DFT results

Calculations on Nd-substituted polar orthorhombic ZrO₂ with Nd on 6.25% of cation sites and 1.56% of the O sites vacant to compensate it ((111) film, 0% biaxial strain, Zr₃₀Nd₂O₆₃ SQS cell, single domain, axis 1 = long axis, axis 3 ∥ P (fluorite reference)) with r²SCAN (remark: not checked against measurements) yield a C11 of 326 GPa, a C22 of 361 GPa, a C33 of 360 GPa, a C23 of 120 GPa, a C13 of 100 GPa and a C12 of 127 GPa. Calculations on a t-ZrO₂ (100) slab in vacuum (P42/nmc, 4 cation layers) (pristine surface, indexed using lattice parameters 3.6, 3.6 and 5.2 Å) with r²SCAN+rVV10 (remark: not checked against measurements; the film left that phase as it relaxed, and what it became depends on the search) yield a cation-plane spacing d(1–2), numbered from the outermost plane, mean of top and bottom of 1.114 Å and a cation-plane spacing d(2–3), numbered from the outermost plane, mean of top and bottom of 2.626 Å. Calculations on the gas-phase TS for protolytic formation of Pt(CH₂CHCH₂)Cl from Pt(CH₂CHCH₂)₂ and HCl with release of CH₃CHCH₂ (reaction path with spin multiplicity 1) with ωB97X-D3(BJ) yield an imaginary frequency magnitude of 922 cm^-1, a Pt–H distance for the extra bond between the two reactants of 1.98 Å, a Mayer bond order of the additional Pt–H bond between the two reactants of 0.16 and a total Hirshfeld charge of the reactant 1 fragment of 0.47 e. With PBE0-D3(BJ), we obtain for the gas-phase reaction BCl3(NHMe2) → BCl3 + HNMe2 (remark: this method missed its lab check) an enthalpy of bond dissociation at 298 K of 134.1 kJ/mol and a ΔS of reaction at T = 298 K and p = 1 bar of 174 J/(mol K). Calculations on Si–O bond cleavage by aqueous OH⁻ in the low-k organosilicate cluster model Si(OSiH₃)(CH₃)₂-OSiH₃ (microsolvated by 3 extra waters, 1 mol/L etchant, associative route) with LC-ωPBE-D3(BJ)/SMD//B3LYP-D4 (remark: this method missed its lab check; the change with temperature is unreliable) yield a common logarithm of the transition-state theory (TST) rate per bond per second in 1 molar etchant at 80 °C of 0.4. With r²SCAN, we obtain for an O atom (bonded to 2 In and 2 Ga; 3.02 Å from the defect) at an O vacancy (charge 0; the missing O was bonded to 1 In and 2 Ga; nearest metals Ga at 1.5 Å, In at 1.7 Å, Ga at 2.5 Å, Zn at 3.3 Å and In at 3.4 Å) in underdense amorphous InGaZnO₄ of density 5.53 g/cm³ (remark: not checked against measurements; a learned potential made the glass; with the core hole its sign may differ) an initial-state O 1s core-level binding energy shift relative to the O average in the defect-free film of 0.12 eV and a defect-induced initial-state shift in the O 1s binding energy of the same atom of -0.21 eV. With PBEsol, we obtain for wurtzite Ga₀.₇₅Sc₀.₂₅N with 16.7% Gd on the cation sublattice (zero stress, one Ga₂₈Sc₁₂Gd₈N₄₈ special quasirandom structure (SQS)) (remark: the same calculation in HSE06 missed its lab check; 4f levels left out) a computed band-gap energy (counting any defect levels) of 2.08 eV. With transition-state theory on HSE06-D3(BJ)//r²SCAN+rVV10, we obtain for the reaction [C2H5O]* + MoO2Cl2 → Cl* + [C2H5O]MoO2Cl at a full inhibitor layer of ethanol (bound by EtOH + OH* → C2H5O* + H2O; 5.9 per nm²) on a-HfO₂ slab with 6.7 surface OH per nm² (supercell area 1.19 nm², p_gas = 10 Pa) (remark: not checked against measurements; from a constrained structure, not a true saddle; one patch of a glass that a learned potential made; the constraint may raise the top; with estimated vibrations) an Ea(from adsorbed state, 400 °C) in the Arrhenius rate law of 0.33 eV, a base-10 logarithm of the unimolecular rate constant from the adsorbed state in s⁻¹ at 400 °C of 9.2 and a decadic logarithm of the reaction probability per incident molecule at 400 °C of -2.8. With transition-state theory on PBEsol, we obtain for a single Au adatom on a WSe₂ monolayer (remark: the same calculation in r2SCAN+rVV10 missed its lab check on barriers; the prefactor is assumed, and may be tenfold off; only a scale, as the barrier is under 3 kT) a surface-diffusion hop rate per path, lowest-barrier direction, 250 °C of 1.1e+12 s⁻¹ and a surface-diffusion hop rate per path, lowest-barrier direction, 400 °C of 2.4e+12 s⁻¹. Calculations on HCOOH(ads) → HCOO(ads) + H(ads) on the Ir(111) surface with RPBE//rev-vdW-DF2 yield a forward barrier Ea,fwd, referenced to the adsorbed reactant of 0.43 eV and a transition-state energy referenced to the vapour-phase reactant of 0.37 eV. Calculations on SiH3(NMe2) adsorbed on bare α-quartz SiO2(0001), closed by siloxane bridges (not dissociated, surface concentration 0.70E14 cm-2) with rev-vdW-DF2//r²SCAN+rVV10 (remark: not checked against measurements) yield an electronic adsorption energy ΔE_ads, exothermic negative of -0.39 eV. Calculations on Al(CH₃)₂F adsorbed on the W(110) surface with rev-vdW-DF2 (remark: a bond is so stretched that an adsorbate may be little more than its pieces; some starts fell apart, so it may be short-lived) yield a d_min(Al–W), adsorbate Al to surface W of 2.59 Å, a d_min(C–W), adsorbate C to surface W of 2.36 Å, a d_min(H–W), adsorbate H to surface W of 2.01 Å, a C–H bond length in the adsorbate of 1.16 Å and an Al–F bond length in the adsorbate of 1.67 Å. Calculations on O at the coincidence interface between Ir(111) and bcc Ta(110) (most stable site, one solute atom per 0.77 nm², matched at 6:5 surface cells, rotated by 19.5°, Ta strained by 0.8% and -1.3%) with r²SCAN (remark: an idealized interface, with no sites tried inside the Ta) yield a d_min(O-Ta) at the O solute of 2.03 Å, a Bader charge on the O solute atom of -1.38 e and a Voronoi polyhedral volume of the O solute atom of 11.0 Å3. With r²SCAN+rVV10, we obtain for the band of the symmetric N-H stretch of weakly hydrogen-bonded NH2 bonded to Ga (6 modes per cell) on GaN(0001) with 0.75 ML NH₂ and 0.25 ML NH₃ on the top-layer Ga atoms (cell area 1.0 nm²) (remark: the slab has an unscreened polarization field) an intensity-weighted band center in the harmonic approximation of 3440 cm^-1 and a harmonic frequency of the deuterated isotopologue (D replacing H) of 2487 cm^-1. With RPBE-D3//r²SCAN+rVV10, we obtain for SiI4 adsorbed on bare Si(100), with buckled dimers (p(2×2)) (coverage 0.85 per nm², intact) (remark: the same calculation in r2SCAN+rVV10 missed its lab check; at best metastable, as a reacted form is lower in r2SCAN+rVV10) an electronic adsorption energy ΔE_ads, exothermic negative of -0.79 eV. With transition-state theory with Eckart tunneling on CCSD(T)//ωB97X-D3(BJ), we obtain for SiH₂Cl₂ + CH₃OH → SiH₂ClOCH₃ + HCl (gas-phase protonolysis) (remark: the same calculation in ωB97M-V missed its lab check on rates; part of the path wasn't followed, so the barrier may be higher) a log10 of the high-pressure-limit rate constant (cm³ molecule⁻¹ s⁻¹) at 100 °C of -20.5, a log10 of the high-pressure-limit rate constant (cm³ molecule⁻¹ s⁻¹) at 200 °C of -19.1, a log10 of the high-pressure-limit rate constant (cm³ molecule⁻¹ s⁻¹) at 300 °C of -18.2 and a log10 of the high-pressure-limit rate constant (cm³ molecule⁻¹ s⁻¹) at 400 °C of -17.6. With r²SCAN, we obtain for a freestanding (100) thin film (t = 1.29 nm) of Al1 Ni1 in Pm3̄m (thickness 9 atomic layers, two Al-terminated surfaces, plus an ordered top-side H adlayer, areal density 6.1 at./nm², T = 300 K, I ∥ [010], resolved by atomic-sphere weights) a layer-resolved ballistic conductance fraction (layer 6 from the top, Ni plane) of 19.5 %, a layer-resolved ballistic conductance fraction (layer 7 from the top, Al plane) of 1.9 %, a layer-resolved ballistic conductance fraction (layer 8 from the top, Ni plane) of 20.6 % and a layer-resolved ballistic conductance fraction (layer 9 from the top, Al plane) of 3.1 %. With scalar-relativistic MP2, we obtain for an isolated neutral Ar–Zr atom pair (pair energy minus the sum of the isolated-atom energies, lowest state found) (remark: not checked against measurements) an interatomic potential at 1.4 Å of 28.93 eV, an interatomic potential at 1.5 Å of 20.20 eV, an interatomic potential at 1.6 Å of 14.13 eV, an interatomic potential at 1.8 Å of 6.693 eV, an interatomic potential at 2 Å of 3.166 eV and an interatomic potential at 2.2 Å of 1.571 eV. Calculations on a single Ru adatom on two layers of pseudomorphic Pd on Mo(110) with transition-state theory on RPBE with r²SCAN+rVV10's prefactor (remark: not checked against measurements; the adatom is metastable, as it's lower once it enters or rearranges the surface; the adatom is partly embedded, or the surface buckles under it; probably depends on the cell's size; the added element's arrangement is assumed; the prefactor is assumed, and may be tenfold off) yield a kex per path, adatom ↔ surface atom (T = 25 °C) of 5.5 s⁻¹, a kex per path, adatom ↔ surface atom (T = 100 °C) of 1300 s⁻¹, a kex per path, adatom ↔ surface atom (T = 250 °C) of 650000 s⁻¹ and a kex per path, adatom ↔ surface atom (T = 400 °C) of 2e+07 s⁻¹. With optB88-vdW on rev-vdW-DF2 geometries, we obtain for an ordered monolayer of the thiol C10H5F17S (R-SH → RS* + ½ H2, R = 1H,1H,2H,2H-perfluorodecyl) on bare Cu(111) surface (coverage 3.04 molecules nm⁻², 1 per surface cell) (remark: not checked against measurements; noisy by about 0.05 eV) a Φ_bare of 5.06 eV. Calculations on an O atom (bonded to 3 Ga; 2.51 Å from the defect) at an O vacancy holding two H (charge 0; as two H on metals; the missing O was bonded to 3 Ga; nearest metals Ga at 1.6 Å, Ga at 1.8 Å, Ga at 2.7 Å, Ga at 2.8 Å and Ga at 3.4 Å) in amorphous Ga2O3 with r²SCAN (remark: not checked against measurements; a learned potential made the glass; with the core hole its sign may differ) yield an initial-state O 1s core-level binding energy shift relative to the O average in the defect-free film of 0.43 eV and a defect-induced initial-state shift in the O 1s binding energy of the same atom of 0.09 eV. Calculations on interstitial Br in beta-Si3N4 in P63/m (in the lowest form on its migration path) with r²SCAN (remark: not checked against measurements) yield a lowest principal value of the elastic dipole tensor for q = +1, EF = E_VBM (positive = expansive) of 3.3 eV, a middle eigenvalue of the elastic dipole tensor, charge state +1, EF at the valence band maximum (positive for lattice expansion) of 10.6 eV and a largest elastic dipole eigenvalue at charge +1, Fermi energy at the valence-band maximum (positive if the lattice expands) of 19.9 eV. Calculations on a B-on-In substitution (B_{In}) in cubic InAs in F4̄3m (neutral, defect concentration 1 × 10²⁰ cm⁻³) with HSE06 (partly with r²SCAN force constants) + T-matrix and Boltzmann transport (remark: the same calculation in r2SCAN missed its lab check) yield a relative decrease in lattice thermal conductivity κL at 300 K of 38 % and an additional thermal resistivity at 300 K of 22 m K/kW. Calculations on the reaction Ni(iPr-dad)* → Ni* + iPr-dad* on Ni-terminated δ-Ni2Si(100) (axes b < a < c) (iPr-dad: 1,4-diisopropyl-1,4-diazabutadiene) with harmonic transition-state theory on RPBE//rev-vdW-DF2 (remark: an earlier saddle may be higher) yield a log10 of the forward rate coefficient in s⁻¹ at 200 °C of 10.8, a log10 of the forward rate coefficient in s⁻¹ at 300 °C of 11.2, a log10 of the forward rate coefficient in s⁻¹ at 400 °C of 11.5 and a log10 of the reverse reaction rate per site in s⁻¹ at unit coverages and 300 °C of 13.1. With r²SCAN, we obtain for an O atom (bonded to 3 In; to 3 In and 1 Zn without the defect; 2.42 Å from the defect) at an O vacancy (charge +2; the missing O was bonded to 4 In; nearest metals In at 2.4 Å, In at 2.6 Å, In at 2.6 Å, In at 2.7 Å and Ga at 3.8 Å) in amorphous indium gallium zinc oxide with an atomic ratio of In:Ga:Zn = 3:2:1 (remark: not checked against measurements; a learned potential made the glass; without the cell's charged background, about 0.2 eV higher per unit of positive charge; with the core hole its sign may differ) an initial-state O 1s core-level binding energy shift relative to the O average in the defect-free film of -0.09 eV and a defect-induced initial-state shift in the O 1s binding energy of the same atom of 0.07 eV. With PBEsol on rescaled r²SCAN geometries, we obtain for a freestanding (100) thin film (t = 1.14 nm) of Rh in Fm3̄m (6 layers of atoms, upper face decorated with ordered nitrogen adatoms (6.9 nm⁻²), J ∥ [011], T = 300 K) (remark: not checked against measurements) a ballistic Landauer conductance per unit width at μ − EF = -0.2 eV of 19.2 G₀/nm, a ballistic Landauer conductance per unit width at μ − EF = -0.1 eV of 19.3 G₀/nm, a ballistic Landauer conductance per unit width at μ − EF = +0.1 eV of 20.3 G₀/nm and a ballistic Landauer conductance per unit width at μ − EF = +0.2 eV of 19.7 G₀/nm. Calculations on a P-on-O substitution (P_{O}) in periclase (MgO) (net spin moment: 0 μB for charge +5, 1 μB for charge +4) with DD-r²SCAN (remark: it has rearranged away from the named sites; one charge is never the lowest (negative U); an unsure charge correction; such values missed their lab check) yield a relaxation energy in charge state +5, from the equilibrium geometry of charge state +4 of 3.52 eV and a relaxation energy in charge state +4, from the equilibrium geometry of charge state +5 of 2.24 eV. Calculations on a Si atom (bonded to 4 O at 1.60 to 1.67 Å; 2.6 Å into the amorphous SiO2 from the SiO2/ZrO2 interface nearest the channel's lower face) in a stack of film of ZrO₂ on SiO₂-covered Si(001) with HSE06 (remark: one small model of the interface) yield a ground-state intrinsic atomic orbital (IAO) charge on the silicon atom of 1.83 e. Calculations on the aqueous conversion of [Sn(C2H4O2)(OH)(H2O)2]⁺ (distorted seesaw, singlet, ligand bound by 1 carboxyl O, protonated at carboxyl O) to [Sn(C2H3O2)(H2O)3]⁺ (square pyramidal, singlet, ligand bound by 2 carboxyl O) (balanced by liquid water; ligand, in any protonation state: acetate) with LC-ωPBE-D3(BJ)/SMD//B3LYP-D4 with no outer waters (remark: not checked against measurements) yield a standard free energy change ΔG° at 25 °C of -9.5 kJ/mol. With ωB97M-V//ωB97X-D3(BJ), we obtain for gaseous AlCl3(py) (name: trichloro(pyridine)aluminium) a positive-ion energy change on relaxing from the neutral's geometry of -0.79 eV and an anion relaxation energy (E_relaxed − E_neutral geometry) of -0.39 eV. Calculations on the reaction Ru(PhEt)(chd)(g) → Ru(s) + 5/6 cyclo[C(CHCH2)CHCHCHCHCH](g) + C6H6(g) + 4/3 CH4(g) (PhEt: ethylbenzene, chd: 1,3-cyclohexadiene) with optB88-vdW//rev-vdW-DF2 (remark: this method missed its lab check, putting depositions too far uphill) yield a ΔE_rxn (electronic) of -1.21 eV, a free energy change of the reaction at 200 °C, 1 bar of each gas of -3.02 eV, a free energy change of the reaction at 300 °C, 1 bar of each gas of -3.36 eV and a free energy change of the reaction at 400 °C, 1 bar of each gas of -3.71 eV. With rev-vdW-DF2, we obtain for N₂ on the Mo/Si-terminated (110) surface of tetragonal MoSi₂ (remark: this method missed its lab check on binding energies) a Gibbs free energy change on adsorption (harmonic) at 200 °C and 10 Pa of 0.10 eV, a Gibbs free energy change on adsorption (harmonic) at 300 °C and 10 Pa of 0.32 eV and a Gibbs free energy change on adsorption (harmonic) at 400 °C and 10 Pa of 0.54 eV.